DFT results

compound & symmetry & system & theory & remark & result \\
\hline
monoclinic Cs2 Ga1 I4 Na1 & P2/m & - & PET-OMat-S (machine-learned potential) & - & formation energy from the elements -1.26 eV/atom \\
hexagonal S1 Ti1 & P6̄m2 & - & DFT-LDA & - & lowest zone-center optical phonon frequency (negative if imaginary) 354.3 cm^-1 \\
cubic Cu3 Ta1 & Pm3̄m & on the lattice of VCu3 & HSE12 & - & theoretical energy gap 0.00 eV \\
Mg3CdHg2S6 & C2/m & - & HLE17 & doubtful & reciprocal of the direction-averaged inverse hole effective mass 1.245 m0 \\